Task: estimate the r2SCAN+U result for KAlVF6 (space group Imma).
Answer: electron mass (along a) 0.58 m_e, electron mass (along c) 0.60 m_e and electron mass (along b) 0.61 m_e

Q: What does r2SCAN give for LiAcPuO5 (space group C2/c, monoclinic)?
A: The electron mass (at 2° from [101]) is 3.9 m_e, the electron mass (along b) is 15 m_e and the electron mass (at 10° from [10−1]) is 34 m_e.

Q: What does r2SCAN give for MgTeO3 (space group Pnma, orthorhombic)?
A: The electron mass (along b) is 0.67 m_e, the electron mass (along c) is 1.5 m_e and the electron mass (along a) is 2.3 m_e.

Task: estimate the r2SCAN result for ordered Mg0.8Cd0.2S (space group P3m1, trigonal).
Answer: electron mass (in the ab plane) 0.27 m_e and electron mass (along c) 12 m_e

Task: estimate the r2SCAN+rVV10 result for BSF (space group P21/m, monoclinic).
Answer: electron mass (along b) 0.18 m_e, electron mass (at 7° from the normal to the bc plane) 2.9 m_e and electron mass (at 7° from c) 16 m_e

Task: estimate the r2SCAN+rVV10 result for K2LaCeTe4 (space group P2/m).
Answer: electron mass (along b) 12 m_e and electron mass (along a) 29 m_e

Q: What does r2SCAN give for Sr2LaGaO5 (space group Fmmm, orthorhombic)?
A: The electron mass (along b) is 1.4 m_e, the electron mass (along c) is 2.0 m_e and the electron mass (along a) is 7.2 m_e.

Task: estimate the r2SCAN result for TlAgMoO4 (space group P21/m, monoclinic).
Answer: electron mass (along a) 0.59 m_e, electron mass (along b) 1.8 m_e and electron mass (normal to the ab plane) 3.4 m_e

Task: estimate the r2SCAN+U result for CaAcMo2O8 (space group I-4, tetragonal).
Answer: electron mass (in the ab plane) 2.0 m_e and electron mass (along c) 4.5 m_e

Q: What does r2SCAN give for Gd5O4(TeO3)2Br3 (space group C2/m, monoclinic)?
A: The electron mass (along b) is 0.52 m_e, the electron mass (at 6° from the normal to the ab plane) is 5.8 m_e and the electron mass (at 6° from a) is 46 m_e.

Q: What does r2SCAN+rVV10 give for C14H8O2N2Br2 (space group P-1, triclinic)?
A: The electron mass (at 5° from a) is 1.7 m_e, the electron mass (at 12° from b) is 6.4 m_e and the electron mass (at 8° from the normal to the ab plane) is 17 m_e.

Q: What does r2SCAN give for Ba3Al2N4 (space group C2/c, monoclinic)?
A: The electron mass (at 7° from the normal to the bc plane) is 0.65 m_e, the electron mass (at 7° from c) is 1.2 m_e and the electron mass (along b) is 2.0 m_e.